First-principles data

Compound; System; Method; Remark; ETS − EIS, with the reactants adsorbed separately as the initial state [eV]
Al(CH3)2* + TaF5* → Al(CH3)2F* + TaF4* on Al3Ta(110) (Al termination); -; RPBE//rev-vdW-DF2; -; 0.12
formation of Hhfac* and CH3O* from hfac* and CH3OH* on Rh(211); Hhfac: hexafluoroacetylacetone (enol), hfac: hexafluoroacetylacetonate; r2SCAN+rVV10//rev-vdW-DF2; "the same calculation in rev-vdW-DF2 missed its lab check; the slab's lower magnetic state isn't used"; 0.42
the reaction CH3C(CH2)CH2* + O* → CH3C(CH)CH2* + OH* on Mo(321); -; optB88-vdW//rev-vdW-DF2; the same calculation in rev-vdW-DF2 missed its lab check; 1.46
H transfer from H2O2* to Me-amd* to form HMe-amd* and OOH* on Ni(111); HMe-amd: N,N'-dimethylacetamidine, Me-amd: N,N'-dimethylacetamidinate; rev-vdW-DF2; "this method missed its lab check; a reactant or product has no intact minimum"; 0.07